crystal; space group; method; energy of formation [eV/atom]
HfNb2N; No. 129; r2SCAN+SOC; -0.9
Ti3Te; No. 221; r2SCAN; -0.3